{"compound": "Li2PbSnBi6", "space_group": "R3m", "method": "r²SCAN+rVV10", "formation energy [eV/atom]": -0.1}
{"compound": "Ta6Nb2O13F11", "space_group": "C2/m, no. 12", "method": "DFT (PBEsol)", "formation energy [eV/atom]": -3.0}
{"compound": "TmHF2", "space_group": "P-3m1, no. 164", "method": "r2SCAN meta-GGA", "formation energy [eV/atom]": -3.1}
{"compound": "Y3Te2Se2", "space_group": "C2/m, no. 12", "method": "r²SCAN+rVV10", "formation energy [eV/atom]": -1.9}
{"compound": "BeCdZn2P4", "space_group": "Pc", "method": "r2SCAN meta-GGA", "formation energy [eV/atom]": -0.2}
{"compound": "Ag2SiAs2", "space_group": "I-42d, no. 122", "method": "r2SCAN meta-GGA", "formation energy [eV/atom]": 0.0}
{"compound": "Eu3Ag2In9", "space_group": "Immm", "method": "r2SCAN meta-GGA", "formation energy [eV/atom]": -0.4}
{"compound": "Bi4In8Ga4O21", "space_group": "Cm, no. 8", "method": "DFT (PBEsol)", "formation energy [eV/atom]": -1.5}
{"compound": "NiGaO2", "space_group": "P2_1/m, no. 11", "method": "r2SCAN meta-GGA", "formation energy [eV/atom]": -1.5}
{"compound": "BiAuO2", "space_group": "Pnma, no. 62", "method": "r2SCAN meta-GGA", "formation energy [eV/atom]": -0.8}
{"compound": "Fe4Co8Ga3Si", "space_group": "R-3m, no. 166", "method": "r2SCAN meta-GGA", "formation energy [eV/atom]": -0.3}
{"compound": "Ag2CuTaTe4", "space_group": "P-42m, no. 111", "method": "HSE06 hybrid DFT", "formation energy [eV/atom]": -0.4}
{"compound": "SrCu2As2", "space_group": "I4/mmm", "method": "r2SCAN meta-GGA", "formation energy [eV/atom]": -0.6}
{"compound": "TmSbTe", "space_group": "P4/nmm, no. 129", "method": "r²SCAN+rVV10", "formation energy [eV/atom]": -1.2}
{"compound": "Ge13Te10S3", "space_group": "R3, no. 146", "method": "r²SCAN+rVV10", "formation energy [eV/atom]": -0.1}
{"compound": "Zn2SiS2", "space_group": "Imm2, no. 44", "method": "r2SCAN meta-GGA", "formation energy [eV/atom]": -0.7}
{"compound": "Ho3Zr2Al4", "space_group": "P6_3/mcm, no. 193", "method": "DFT (PBEsol)", "formation energy [eV/atom]": -0.3}
{"compound": "Mg3Au4Zn", "space_group": "P4/mmm, no. 123", "method": "r2SCAN meta-GGA", "formation energy [eV/atom]": -0.5}
{"compound": "Ba2Nb3O9", "space_group": "P-3m1, no. 164", "method": "r2SCAN meta-GGA", "formation energy [eV/atom]": -3.1}
{"compound": "LiTcGa2", "space_group": "Fm-3m", "method": "r2SCAN meta-GGA", "formation energy [eV/atom]": -0.2}
{"compound": "Ba2La2Sc2HfRu2As2O8", "space_group": "I4/mmm, no. 139", "method": "r2SCAN meta-GGA", "formation energy [eV/atom]": -2.9}
{"compound": "KNa3CaFe3(PO4)4", "space_group": "Pm", "method": "r2SCAN meta-GGA", "formation energy [eV/atom]": -2.3}
{"compound": "LiPtIn2", "space_group": "Fm-3m, no. 225", "method": "r²SCAN+rVV10", "formation energy [eV/atom]": -0.6}
{"compound": "CsLi11B2P2(PO4)4", "space_group": "Imm2", "method": "r²SCAN+rVV10", "formation energy [eV/atom]": -2.3}